DFT results

formula & space group & system & method & surface energy γ [J/m²] \\
\hline
Al$_2$CS (11$\bar{2}$0) surface & R3m & 13.8 Å film & SevenNet-0 (machine-learned potential) & 0.86 \\